First-principles data

Compound, Symmetry, System, Method, Remark, Result
"Zn+Mo co-substituted AlN in the zinc blende structure (cation site fractions: Zn 6.25%, Mo 2.08%)", -, "σ = 0, single SQS configuration, Al44Zn3MoN48", DFT (LDA), not checked against measurements, cell parameter a 4.361 Å
gaseous ScCl3(AsH3), -, name: (arsine)trichloroscandium, B2GP-PLYP-D3(BJ)//ωB97X-D3(BJ), not checked against measurements, vertical ionization potential 10.91 eV; adiabatic IP 9.93 eV; EA_vert 0.23 eV; adiabatic EA 1.01 eV; anion vertical detachment energy 1.55 eV
"NH2/NH-terminated amorphous Si3N4 (4.3 NH2/nm², 4.3 NH/nm²)", -, "reaction N-[C2H6ClSi]* + HfCl4 → N-HfCl3* + [C2H6ClSi]Cl at a full inhibitor layer of dichlorodimethylsilane (bound by SiMe2Cl2 + H* → SiC2H6Cl* + HCl; 2.6 per nm²), in-plane cell area 1.16 nm², pressure of the gas 10 Pa", transition-state theory on rev-vdW-DF2//r2SCAN+rVV10, not checked against measurements; a higher saddle may lie on the way; its edge-sharing tetrahedra may be unusually reactive; one patch of a glass that a learned potential made; the slab has a lower form; with estimated vibrations, decadic logarithm of the rate coefficient in s⁻¹ for reaction out of the adsorbed state at 250 °C -17.5
α-cristobalite SiO2(101) surface with 4.9 single silanol groups per nm², -, "surface O atom (bonded to Si, and to Mo of the adsorbate; 0.3 Å below the adsorbate-free surface's top heavy atom) beside the adsorbed product of the step O-MoCl4* + iPrOH → O-MoCl3(OiPr)* + HCl (earlier: MoCl5 binds at O-H and loses Cl as HCl), adsorption density 0.61 nm⁻²", r2SCAN on r2SCAN+rVV10 geometries, the product may have lower forms, atoms-in-molecules (AIM) charge on O in the ground state -1.31 e; Bader charge of O with the core hole (hole charge included) -0.81 e
"bare, unpassivated NiSi(010) (space group No. 62, Pnma setting, b shortest)", -, "reacted PCl3 (split into Cl2P (on Ni and Si) and Cl (on Si)), adsorption density 0.89 nm⁻²", r2SCAN on r2SCAN+rVV10 geometries, "the thin slab distorts; the surface is metastable, as it has a lower form; other products may be lower", electron work function (EWF) with adsorbate 4.83 eV
(2×2) phase of fcc-site O on Ir(111) at 1/4 ML coverage, -, "surface Ir atom (bonded to 9 Ir, and to O of the adsorbate; 1.2 Å below the adsorbate-free surface's top heavy atom) beside intact adsorbed AlMe2(OiPr), adsorption density 0.98 nm⁻²", r2SCAN on r2SCAN+rVV10 geometries, "at best metastable, as a reacted form is lower", atoms-in-molecules (AIM) charge on Ir in the ground state 0.19 e; Bader charge of Ir with the core hole (hole charge included) 0.02 e
rutile titanium dioxide, -, "F_O, charge state +1", DFT (r2SCAN), "such values missed their lab check, which had only other elements", "titanium 2p initial-state core-level shift (CLS) in binding energy with respect to the pristine crystal, for the one atom with the lower value among 2 inequivalent types 2.1 Å from the center of the defect -0.10 eV; initial-state Ti 2p core-level binding energy shift relative to the pristine crystal, averaged over 2 atoms at 2.1 Å from the defect center (higher value of 2 inequivalent site types at that distance) -0.03 eV"
bare amorphous InGaZnO4, -, surface O atom (bonded to Zn and 2 Ga; 0.9 Å below the surface's top heavy atom), r2SCAN on r2SCAN+rVV10 geometries, "one small patch, and a learned potential made the glass", atoms-in-molecules (AIM) charge on O in the ground state -1.25 e; Bader charge of O with the core hole (hole charge included) -0.75 e
non-crystalline SiCN hydrogenated to 21 at.% H (cell formula Si46N32C26H28), -, "one H2 molecule, min.-energy site, 1 cell, d(center–nearest atom) = 2.6 Å in pristine glass, min. contact d(H···H) = 2.51 Å", r2SCAN+rVV10, "not checked against measurements; the glass is a bond-switching model; for the intact gas, which may also react with the glass", incorporation energy relative to the isolated gas species (negative if bound) -0.16 eV; zero-point energy (ZPE) contribution to the energy of solution 0.07 eV
the gas-phase ion-pair formation e⁻ + SbO(OH) → SbO⁺ + OH⁻ + e⁻, -, -, PBE0-D3(BJ)//ωB97X-D3(BJ), not checked against measurements, "E_th (thermochemical, 0 K) 10.20 eV"
SiIN(C(CH3)(NCH3))(CH3)* → Me-amd* + SiI* on the Si-terminated NiSi2(111) surface, -, "Me-amd: N,N'-dimethylacetamidinate", r2SCAN+rVV10//rev-vdW-DF2, "the same calculation in rev-vdW-DF2 missed its lab check; a lower path, on which other bonds change too, may exist", activation barrier relative to the adsorbed reactant 1.00 eV
gas-phase dissociative electron attachment e⁻ + InMe(SMe) → InMe⁻ + SMe, -, -, CCSD(T)//ωB97X-D3(BJ), not checked against measurements, "E_th (thermochemical, 0 K) 1.36 eV"
unimolecular decomposition of NCO(g) to CN(g) and O(g), -, parent molecule: the neutral radical of the isocyanato ligand, CCSD(T)//ωB97X-D3(BJ), not checked against measurements, energy required to break the bond at T = 0 K 5.69 eV
the reaction Si3H8* + Cl* → SiH3SiH2SiH2* + HCl* on Ni-terminated δ-Ni2Si(100) (axes b < a < c), -, -, harmonic transition-state theory on optB88-vdW//rev-vdW-DF2, "the same calculation in rev-vdW-DF2 missed its lab check on barriers; an adsorbate has partly split; only an estimate, as no saddle converged", "lg(k_f/s⁻¹) at 200 °C, site-normalised, unit coverages 0.0; lg(k_f/s⁻¹) at 300 °C, site-normalised, unit coverages 2.3; lg(k_f/s⁻¹) at 400 °C, site-normalised, unit coverages 3.9; log10 of the reverse rate coefficient in s⁻¹ per surface site at 300 °C, for unit coverages of the reacting species 6.3"
"heavily hydrogen-doped ZnO (P63mc, 2.78% of the oxygen replaced, 1.2×10²¹ dopant atoms/cm³)", -, "periodic impurity array (q = 0), undoped r2SCAN latt. params., site sym. 3m, w/o SOC", LAK on r2SCAN geometries, "not checked against measurements; another form is close in energy, and other methods may prefer it", E_F relative to the CB edge 0.957 eV
Langmuir–Hinshelwood reaction between Si3H8* and Br* giving SiH3SiH2SiH2* and HBr* on Si-terminated TiSi(210) (axis convention b < c < a), -, -, rev-vdW-DF2, "this method missed its lab check; an adsorbate has partly split; a lower path, on which other bonds change too, may exist", activation barrier with respect to the separately adsorbed reactants 1.53 eV
"slab model of the antipolar orthorhombic Pbca ZrO2 (100) surface (free-standing, 6 cation layers)", -, "hkl in the 10.1 × 5.3 × 5.1 Å cell setting, NH-for-O substitution at 2 per 27 Å² on each face", r2SCAN+rVV10, not checked against measurements, "mean Bader charge of the cations in cation layer 1, counted inward from the surface and averaged over the two faces 2.52 e; mean Bader charge of the cations in cation layer 2, counted inward from the surface and averaged over the two faces 2.63 e; mean Bader charge of the cations in cation layer 3, counted inward from the surface and averaged over the two faces 2.68 e"
aqueous half-reaction [RuO4(OH)]⁻ + H⁺ + e⁻ ⇌ [RuO4]⁻ + H2O, -, -, ωB97M-V/SMD//B3LYP-D4 with no outer waters, this method missed its lab check; the method's mean absolute error on like measurements is 0.49 V, E°_red (vs. SHE) 2.78 V
a-In–Ga–Zn–O with cation ratio In:Ga:Zn = 1:3:2, -, "Ga atom (bonded to 4 O; 2.64 Å from the defect) at an O vacancy holding two H (charge 0; as two H on metals; the missing O was bonded to 2 Ga and 1 Zn; nearest metals Ga at 1.7 Å, Zn at 2.0 Å, Ga at 2.0 Å, Ga at 3.1 Å and In at 3.4 Å)", DFT (r2SCAN), not checked against measurements; a learned potential made the glass; with the core hole its sign may differ, "initial-state chemical shift of the Ga 1s binding energy from its mean in the defect-free film -0.04 eV; initial-state contribution to the Ga 1s binding energy shift, referenced to the same atom with no defect present 0.05 eV"
Cu (copper), "Fm-3m, cubic", "atomic F_ads on the (111) face, F* on the hcp site in the middle of the terrace (CN = 3 to terrace Cu), one adsorbate per 7.6 Å step length, non-reconstructed (332) vicinal slab, 11.7 Å terraces, close-packed B-step with a triangular microfacet", RPBE on rescaled PBEsol geometries, not checked against measurements, energy relative to the most stable terrace site 0.03 eV
"chlorinated α-Al2O3(0001), with 5.1 terminal Cl and 5.1 bridging OH per nm²", -, "etch step *AlCl + HCl(g) → *AlCl-Cl + H (on 1 Cl) (HCl splitting its H-Cl bond), 1.37 nm² cell", RPBE//r2SCAN+rVV10, not checked against measurements; other bonds change too; the product isn't quite the equation's, reverse activation barrier 0.63 eV
gaseous Mo(EtCp)(CO)2⁻, -, "singlet, anion of: dicarbonyl(ethylcyclopentadienyl)molybdenum", ωB97X-D3(BJ), -, shortest center-to-ligand Mo-C distance 1.906 Å; longest Mo(center)–C(ligand) distance 2.464 Å; ∠C–Mo–C 88 °; smallest C-Mo-EtCp angle 122 degrees; largest C-Mo-EtCp angle 123 degrees
an adlayer of atomic B on Mo(110), -, 1.12 nm² cell, RPBE//rev-vdW-DF2, -, "adsorbate formation energy averaged over the layer, 0.9 nm⁻², with chemical potentials set by BH3(g) and H2(g) -0.77 eV; adsorbate formation energy averaged over the layer, 5.3 nm⁻², with chemical potentials set by BH3(g) and H2(g) -1.21 eV; adsorbate formation energy averaged over the layer, 10.7 nm⁻², with chemical potentials set by BH3(g) and H2(g) -1.23 eV; adsorbate formation energy averaged over the layer, 22.3 nm⁻², with chemical potentials set by BH3(g) and H2(g) -1.17 eV; adsorbate formation energy averaged over the layer, 23.2 nm⁻², with chemical potentials set by BH3(g) and H2(g) -1.17 eV"
monoclinic hafnium oxide, "P21/c, monoclinic", "Co_i, charge +3, spin 1, about Ci symmetry, nucleus: Co with 4 O at 1.82 to 1.84 Å and 2 Hf at 2.59 Å, part of the defect and with the most spin", hybrid DFT (HSE06), -, spin-up minus spin-down electron count in the atom's Voronoi cell 1.894 electrons; s contribution to the site's PAW-sphere spin magnetisation 0.035 electrons; integrated p spin density inside the atomic PAW sphere 0.020 electrons; integrated d spin density inside the atomic PAW sphere 1.825 electrons